InCuCs2Br6 (space group P4/mmm) by HSEsol → V/N 30.7 Å³ per atom
VOF (space group P2_1/c) by r²SCAN+U → V/N 11.0 Å³ per atom